Computed values

We ran r²SCAN on KInBiH (space group P3m1) and found that its hole effective mass (harmonic mean over directions) is 0.093 m_0. When triclinic C<sub>8</sub>H<sub>7</sub>BrO<sub>2</sub> (space group P-1) is calculated with rVV10 (remark: doubtful), the hole effective mass (harmonic mean over directions) is 2.899 m_0.